Zr5Fe4Zn (No. 123) by r²SCAN → states at the Fermi level 0.57 per eV per atom
CaNiRuP2 (No. 119) by r²SCAN → states at the Fermi level 0.32 per eV per atom
Rh5Pt (No. 38) by r²SCAN → states at the Fermi level 1.70 per eV per atom
La6Pd2Al (Immm) by r²SCAN → states at the Fermi level 0.89 per eV per atom
SrZn6Ga4 (No. 187) by r²SCAN → states at the Fermi level 0.22 per eV per atom
Ta3V2W (No. 65) by r²SCAN → states at the Fermi level 0.87 per eV per atom
Sr2PdPt3Zn4 (No. 115) by r²SCAN → states at the Fermi level 0.31 per eV per atom
ScZr5 (No. 189) by r²SCAN → states at the Fermi level 0.64 per eV per atom
W2Ru3Ir3 (Pm) by r²SCAN → states at the Fermi level 0.41 per eV per atom
Y2Zr4Al3N3 (No. 15) by r²SCAN → states at the Fermi level 0.37 per eV per atom
Ba3LaTa2O9 (No. 164) by r²SCAN → states at the Fermi level 0.26 per eV per atom
V3Zn4 (P21/m) by r²SCAN → states at the Fermi level 0.42 per eV per atom
La2Ru2Ga (No. 64) by r²SCAN → states at the Fermi level 0.59 per eV per atom
NiTeS (P3m1) by r2SCAN+rVV10 → states at the Fermi level 0.39 per eV per atom
Pd4CuSb (No. 12) by r²SCAN → states at the Fermi level 0.38 per eV per atom
ScMg2CBi (No. 123) by r²SCAN → states at the Fermi level 0.092 per eV per atom
SrRh6As4 (No. 187) by r²SCAN → states at the Fermi level 0.48 per eV per atom
YMnIrSi2 (No. 119) by r²SCAN → states at the Fermi level 0.30 per eV per atom
PtAu2Ga2Sn2 (No. 12) by r²SCAN → states at the Fermi level 0.36 per eV per atom
Sc6C2PS3 (No. 12) by r²SCAN → states at the Fermi level 0.18 per eV per atom
Ti2Ni9Ir (C2/m) by r²SCAN → states at the Fermi level 0.86 per eV per atom
VPd5Zn4 (No. 123) by r²SCAN → states at the Fermi level 0.31 per eV per atom
Ta5Nb6Rh (No. 65) by r²SCAN → states at the Fermi level 1.01 per eV per atom
MgZr2TaN4 (No. 10) by r²SCAN → states at the Fermi level 0.26 per eV per atom
Sr4Mg6F19 (No. 197) by r²SCAN → states at the Fermi level 0.067 per eV per atom
Mg6GaSn (No. 123) by r²SCAN → states at the Fermi level 0.35 per eV per atom
La8Ge5Sb (No. 82) by r²SCAN → states at the Fermi level 0.72 per eV per atom
MgCu2In (No. 194) by r²SCAN → states at the Fermi level 0.27 per eV per atom
Y3ScAu2 (No. 26) by r²SCAN → states at the Fermi level 0.87 per eV per atom
Ag6SnF12 (No. 148) by r²SCAN → states at the Fermi level 0.44 per eV per atom
SrPdRuO6 (No. 149) by r²SCAN → states at the Fermi level 0.32 per eV per atom
La2PtSe (No. 194) by r2SCAN+rVV10 → states at the Fermi level 0.29 per eV per atom